Calculated properties

When YRhPdSi2 (I-4m2) is calculated with r2SCAN, the ε2^inter(0.5 eV) is 60, the ε2^inter(0.75 eV) is 47, the ε2^inter(1 eV) is 33, the ε2^inter(1.25 eV) is 29, the ε2^inter(1.5 eV) is 24 and the ε2^inter(2 eV) is 13.
We ran r2SCAN on ordered YGa4.5Al0.5 (P4/mmm) and found that its ε2^inter(3 eV) is 12 and its ε2^inter(5 eV) is 4.5.
When AgPd2Te2 (C2/m) is calculated with r2SCAN, the ε2^inter(3 eV) is 7.1 and the ε2^inter(5 eV) is 7.2.
We ran r2SCAN on Ba2ZnGe2 (C2/m) and found that its ε2^inter(3 eV) is 12 and its ε2^inter(5 eV) is 6.5.
When BaPdZnSb2 (P4/nmm) is calculated with r²SCAN+rVV10, the ε2^inter(3 eV) is 17 and the ε2^inter(5 eV) is 8.4.
When Ca2Ni3Al9 (Cmcm) is calculated with r2SCAN, the ε2^inter(3 eV) is 21 and the ε2^inter(5 eV) is 7.0.
We ran r2SCAN on Ca2Cu3ZnAl4 (P-4m2) and found that its ε2^inter(3 eV) is 6.4 and its ε2^inter(5 eV) is 5.0.
When RhIrIn4 (P4/mmm) is calculated with r2SCAN, the ε2^inter(3 eV) is 7.0 and the ε2^inter(5 eV) is 11.
We ran r2SCAN on Ca2InSn3 (Cmmm) and found that its ε2^inter(0.5 eV) is 84, its ε2^inter(0.75 eV) is 89, its ε2^inter(1 eV) is 51, its ε2^inter(1.25 eV) is 29, its ε2^inter(1.5 eV) is 24 and its ε2^inter(2 eV) is 17.
When YHfPd6 (P4/mmm) is calculated with r2SCAN, the ε2^inter(0.5 eV) is 5.2, the ε2^inter(0.75 eV) is 4.6, the ε2^inter(1 eV) is 5.8, the ε2^inter(1.25 eV) is 1.7, the ε2^inter(1.5 eV) is 5.0 and the ε2^inter(2 eV) is 27.
We ran r2SCAN on NaCd6F12 (R-3) and found that its ε2^inter(3 eV) is 0.03 and its ε2^inter(5 eV) is 0.02.
When Pd5AgGe2 (Immm) is calculated with r2SCAN, the ε2^inter(0.5 eV) is 74, the ε2^inter(0.75 eV) is 49, the ε2^inter(1 eV) is 39, the ε2^inter(1.25 eV) is 29, the ε2^inter(1.5 eV) is 22 and the ε2^inter(2 eV) is 17.